γ-InSe (R3m) with As on 3.12% of the Se sites (5.3×10²⁰ cm⁻³), bulk layered crystal, periodic array of neutral dopants, site beside 3 In (in its layer's lower half, along z), at the undoped r2SCAN+rVV10 lattice, site symmetry 3m, no spin-orbit coupling by r2SCAN on r2SCAN+rVV10 geometries (remark: the same calculation in HSE06 missed its lab check; another form is close in energy, and other methods may prefer it) => theoretical dopant-induced band-gap change ΔEg between host-derived band edges -0.078 eV
gaseous NbCp(CO)4, 10 Pa in N2 carrier gas at 100 Pa by unimolecular rate theory on PBE0-D3(BJ) (remark: the same calculation in ωB97M-V missed its lab check on main-group rates; the fastest channel needs a change of spin, so may be far slower; a ground state's spin is unsure) => log10 of an upper bound on the total one-step unimolecular decomposition rate in s⁻¹ at 100 °C -9.1, log10 of an upper bound on the total one-step unimolecular decomposition rate in s⁻¹ at 200 °C -3.1, log10 of an upper bound on the total one-step unimolecular decomposition rate in s⁻¹ at 300 °C 0.7, log10 of an upper bound on the total one-step unimolecular decomposition rate in s⁻¹ at 400 °C 3.5, temperature at which the maximum estimate of the total one-step unimolecular dissociation rate reaches 0.01 s⁻¹ 225 °C
originally adsorbate-free Si(100) with buckled dimer rows in p(2×2) order, with 3.4 S nm⁻² added by adsorption, periodic surface cell, 1.18 nm² in area by r2SCAN+rVV10 (remark: a rebuilt layer, which a real surface needn't reach; from a provisional projection) => mean S-Si ICOHP for added S bonded to 2 Si -5.60 eV, mean S-Si bond order (ICOBI) for added S bonded to 2 Si 0.88
hexagonal MoC in P-6m2, vacancy-mediated migration of Ta, substitutional on the Mo site, paired with V_Mo by PBEsol on r2SCAN geometries (remark: not checked against measurements; activation energies built on it missed their lab check) => migration energy in the (001) plane 3.20 eV, upper bound on the migration barrier for three-dimensional diffusion 3.33 eV, E_saddle,max (solute hops) − E_min (solute–vacancy pair) 2.69 eV
breaking of the Si-N bond by H2PO4⁻(aq) in SiN_x modeled as the cluster Si(NH2)2(OH)-N(SiH3)2, associative attack at 1 molar etchant, with 3 more water molecules included explicitly by ωB97M-V/SMD//B3LYP-D4 (remark: this method missed its lab check) => Gibbs free energy of association of the separated reactants into the reactant complex at 25 °C 4.4 kJ mol⁻¹, relative Gibbs energy of TS1 (Si-O formation, 25 °C, separated reactants taken as zero) 34.4 kJ mol⁻¹, G_rel of the 1st intermediate (adduct, T = 25 °C, referenced to separated reactants) 29.9 kJ mol⁻¹, G_rel of the 2nd TS (H transfer, 25 °C, reference: reactants at infinite separation) 34.2 kJ mol⁻¹, Gibbs free energy of the second intermediate (adduct) relative to the separated reactants at 25 °C -13.6 kJ mol⁻¹, Gibbs free energy change at 25 °C from the isolated reactants to the third transition state (transfer of hydrogen) 13.2 kJ mol⁻¹
carbon interstitial close to the amorphous HfO2/amorphous InGaZn4O7 interface, 1.1 Å into the amorphous InGaZn4O7 from interface 2, bonded to 3 O at charge +4, bonded to 1 In + 2 O at charge 0 by r²SCAN (remark: one site in one model; shallow levels aren't counted; its depth differs with its charge) => stable charge state across the a-InGaZn4O7 band gap 4 e
monoclinic HfO2(-111) with hydroxyl coverages of 2.3 OH/nm² (terminal) and 2.3 OH/nm² (bridging), reaction O-Ta(NtBu)(NEt2)2* + H2O → O-Ta(NtBu)(NEt2)(OH)* + HNEt2 (co-reactant's ligand exchange; following O-H* + Ta(NtBu)(NEt2)3 → O-Ta(NtBu)(NEt2)2* + HNEt2; the grafted Ta is bonded to two O of the surface), slab model with a 1.31 nm² lateral cell by r2SCAN+rVV10 (remark: this method missed its lab check on barriers; a higher saddle may lie on the way; the barrier may be largely the molecule's release from another site) => activation energy from the adsorbed state 1.08 eV, ΔETS with reactants at infinite separation as reference -0.19 eV, Eb,rev from an intermediate state 1.03 eV
O-site N near the a-Al2O3/a-InGaZnO4 interface, a-Al2O3 side, 5.2 Å from interface 2, site with 3 Al nearest neighbors by r²SCAN (remark: one site in one model; a metastable level in HSE06; the glass itself may hold the carrier; includes a wider rearrangement of the stack; not converged with the cell's size; an unsure charge correction; the same calculation in HSE06 missed its lab check) => trap energy ET − EV for the +3/+2 transition, with respect to the a-InGaZnO4 valence band 0.94 eV